Q: What does PW91 give for B4PN3 (P-43m) (remark: doubtful: it includes the strain energy of another functional's geometry)?
A: The ΔH_mix relative to BN (F4̄3m) and BP (F4̄3m) is 471.4 meV atom⁻¹.